Calculations on RuAl (Pm-3m) (relaxed [100] tensile loading at a fixed hydrostatic pressure of −2 GPa, stress and strain measured from equilibrium at that pressure) with DFT (r2SCAN) yield a [010] lateral strain at a longitudinal tensile strain of 1% of -0.3 %, a [010] lateral strain at a longitudinal tensile strain of 2.5% of -0.8 %, a [010] lateral strain at a longitudinal tensile strain of 5% of -1.5 %, a [010] lateral strain at a longitudinal tensile strain of 7.5% of -2.1 %, a [010] lateral strain at a longitudinal tensile strain of 10% of -2.8 % and a [010] lateral strain at a longitudinal tensile strain of 12.5% of -3.3 %.
Calculations on an O vacancy holding two H in amorphous InGaZnO4 (cooled at 270 K/ps) (mean over sites) with HISS (remark: a learned potential made the glass; not checked against measurements; a larger cell would probably lower r2SCAN's barrier at some sites) yield a minimum activation barrier for one-step recombination of two metal-bound H into H<sub>2</sub> at charge 0 of 1.94 eV.
Calculations on the gas-phase reaction TaEtF4 → TaF4 + Et with a collision-limit estimate on CCSD(T)//PBE0-D3(BJ) (remark: not checked against measurements) yield an upper limit of log10 k∞ (k∞ in s⁻¹) at 200 °C of -11.1, an upper limit of log10 k∞ (k∞ in s⁻¹) at 300 °C of -5.8 and an upper limit of log10 k∞ (k∞ in s⁻¹) at 400 °C of -2.0.
With DFT (r2SCAN), we obtain for Hf<sub>0.5</sub>Zr<sub>0.5</sub>O<sub>2</sub>:Bi (12.5 cat%) in the monoclinic P21/c phase with compensating V_O on 3.12% of sites (zero stress, one Hf<sub>14</sub>Zr<sub>14</sub>Bi<sub>4</sub>O<sub>62</sub> special quasirandom structure (SQS)) (remark: not checked against measurements) a shortest axis of the pseudocubic unit cell of 5.196 Å, an intermediate axis length of the pseudocubic unit cell of 5.225 Å and a longest pseudocubic axis of 5.421 Å.
Calculations on the product complex of the gas-phase ligand exchange Ga(C2H5)3 + AlCl3 → Ga(C2H5)2Cl + Al(C2H5)Cl2 (singlet) with PBE0-D3(BJ)//ωB97X-D3(BJ) (remark: not checked against measurements) yield an enthalpy at 298 K with respect to the infinitely separated reactants of -152.8 kJ mol⁻¹.
With r2SCAN+rVV10, we obtain for HfCl<sub>4</sub> adsorbed on an amorphous Si<sub>2</sub>N<sub>2</sub>O surface terminated with 1.7 NH<sub>2</sub>, 3.4 OH and 3.4 NH groups per nm² (not dissociated, surface concentration 0.85E14 cm-2) (remark: not checked against measurements; one small patch, and a learned potential made the glass; the surface is metastable, as it has a lower form) an E<sub>ad</sub> (negative values indicate attraction to the surface) of -1.81 eV.
Calculations on the recoil ejection of Mo from the surface of Mo(110), with half a layer of O in threefold hollows (2×1) (kick along the outward normal to the Mo atom, which has 10 Mo-Mo and 1 Mo-O bonds to the surface and lies 1.20 Å below the highest atom, 1.12 nm² cell at 0 K) with DFT (r2SCAN) yield a mean length of its Mo-Mo bonds to the surface (before the kick) of 2.88 Å, a r(Mo–O) of the bond to the substrate prior to the kick of 2.03 Å, a pre-kick Bader charge of the kicked Mo of 0.34 e, an avg. Bader charge (bonded Mo neighbors, pre-kick) of 0.31 e and an avg. Bader charge (bonded O neighbors, pre-kick) of -0.99 e.
Calculations on SiH<sub>3</sub>CH<sub>3</sub> adsorbed on the Si/Ti termination of Ti<sub>5</sub>Si<sub>3</sub>(0001) with rev-vdW-DF2 (remark: this method missed its lab check on binding energies; the program warned about an electronic state) yield an adsorption free energy in the harmonic approximation at 200 °C and 10 Pa of -1.24 eV, an adsorption free energy in the harmonic approximation at 300 °C and 10 Pa of -0.98 eV and an adsorption free energy in the harmonic approximation at 400 °C and 10 Pa of -0.72 eV.
With rev-vdW-DF2 on r2SCAN+rVV10 geometries, we obtain for one Ag atom on free-standing graphene with a divacancy rebuilt as three pentagons and three heptagons (remark: the same calculation in r2SCAN+rVV10 missed its lab check) an E<sub>bind</sub> at the most favourable binding site, free-atom reference, positive when bound of 0.82 eV, a transition-state energy relative to the isolated atom, for passage through the sheet of 5.10 eV, an energy at the most stable site relative to an adatom on the pristine sheet of -0.66 eV and a transition-state energy for passing through the sheet, relative to an adatom on the pristine sheet of 5.27 eV.
Calculations on the reaction Al* + 3 F* + 3 HCOOH(g) → Al vacancy + Al(HCOO)3(g) + 3 HF(g) at a top Al atom (originally bonded to 4 F and 2 O) on non-crystalline AlOF (on a reconstructed surface, cell area 1.39 nm²) with r2SCAN+rVV10 (remark: this method missed its lab check on which materials etch; one site of one small amorphous model) yield an overall ΔE per removed atom of 5.38 eV.
With r2SCAN+rVV10, we obtain for a surface F atom (bonded to 2 Hf; 0.1 Å above the adsorbate-free surface's top heavy atom; one of 2 alike) beside reacted F2 (split into 2 × F (on Hf)) on fluorinated monoclinic HfO<sub>2</sub>(-111) with a surface F density of 18.3 × 10¹⁴ cm⁻² (0.76 nm⁻² coverage) (remark: the surface is metastable, as it has a lower form; other products may be lower) a shortest F–Hf bond length of 2.08 Å and a largest bonded F–Hf distance of 2.16 Å.
Calculations on an O atom (neighbours In at 2.06 Å (which has 6 O), In at 2.09 Å (5 O), In at 2.09 Å (5 O); 2.43 Å from the defect) at an O vacancy holding two H (charge 0; as two H on metals; the missing O was bonded to 4 In; nearest metals In at 1.8 Å, In at 2.4 Å, In at 2.5 Å, In at 3.1 Å and In at 3.7 Å) in amorphous In<sub>2</sub>O<sub>3</sub> (a-In<sub>2</sub>O<sub>3</sub>) with DFT (r2SCAN) (remark: not checked against measurements; a learned potential made the glass; with the core hole its sign may differ) yield an initial-state oxygen 1s core-electron binding energy minus its mean value in the film without defects of -0.13 eV and an initial-state O 1s core-level shift (CLS) from the same atom's binding energy in the pristine structure of -0.61 eV.
With optB88-vdW//rev-vdW-DF2, we obtain for the dissociation step *Ir(CH<sub>2</sub>CHCH<sub>2</sub>)(CH<sub>2</sub>CHCH) → *Ir(CH<sub>2</sub>CHCH<sub>2</sub>) + *CH<sub>2</sub>CHCH on the (211) facet of Ir (remark: the same calculation in rev-vdW-DF2 missed its lab check) a transition-state energy relative to the adsorbed reactant of 0.47 eV.
With r2SCAN+rVV10, we obtain for one Bi atom on unsupported monolayer h-BN with one missing N atom (remark: not checked against measurements) an E<sub>a</sub> for penetration of the sheet from above, from the landing site of 7.92 eV and an E<sub>a</sub> for penetration of the sheet from below, from the landing site of 7.92 eV.
With ωB97M-V//ωB97X-D3(BJ), we obtain for gaseous Fe(C6H6)⁻ (anion of: (benzene)iron) (remark: a ground state's spin is unsure; spin-contaminated) a ground-state 2S + 1 value of 4.
Calculations on the gas-phase reaction AlH2(SiMe3) → AlH2 + SiMe3 with a collision-limit estimate on ωB97M(2)//PBE0-D3(BJ) (remark: not checked against measurements) yield an upper limit of log10 k∞ (k∞ in s⁻¹) at 200 °C of -14.1, an upper limit of log10 k∞ (k∞ in s⁻¹) at 300 °C of -8.6 and an upper limit of log10 k∞ (k∞ in s⁻¹) at 400 °C of -4.7.